First-principles data

compound & space group & method & compression modulus [GPa] \\
\hline
Mg2STe & Pmc21 & PET-OMat-S (machine-learned potential) & 43 \\